Computed values

We ran r2SCAN ΔSCF on r2SCAN+rVV10 geometries on a surface Hf atom (bonded to 3 O and 3 F, and to F of the adsorbate; 2.7 Å below the adsorbate-free surface's top heavy atom) beside intact adsorbed XeF2 on amorphous HfO2 with 6.7 F per nm² (coverage 0.84 per nm²) (remark: its lab check passed, but had no case like this; one small patch, and a learned potential made the glass; the surface is metastable, as it has a lower form; at best metastable, as a reacted form is lower; less sure for a transition metal in a compound) and found that its ΔE_B(Hf 4f7/2) relative to the substrate line is 0.84 eV, its initial-state contribution to the substrate-referenced hafnium 4f7/2 binding-energy shift is 0.64 eV and its Hf 4f7/2 final-state shift vs. the substrate line is 0.20 eV.